Calculated properties

cadmium telluride (CdTe) (F4̄3m, #216) (in hydrostatic tension) was studied in DFT (r2SCAN) (remark: past the first instability in r2SCAN), where its lowest phonon frequency on a small supercell's q-grid at mean linear strain ε = 12% (zone-centre acoustic modes omitted, negative for an unstable mode) equals -0.54 THz.
Within optB88-vdW//rev-vdW-DF2, Zr(N(CH3)2)3Cp adsorbed on Si-terminated ZrSi2(021) (axes c < a < b) (remark: the same calculation in rev-vdW-DF2 missed its lab check) is found to have a formation energy E_f with respect to Zr(N(CH₃)₂)3Cp(g) of -1.50 eV and a ΔE_f [Zr(s), CH₄(g), NH₃(g), H₂(g) reference] of 7.31 eV.